{"compound": "ordered Cu2SiS2Te0.5Se0.5", "space_group": "Cm", "method": "SCAN", "remark": "doubtful: it includes the strain energy of another functional's geometry", "ΔH_mix relative to Cu2SiS2Se (Imm2) and Cu2SiS2Te (Imm2) [meV/atom]": 2.454}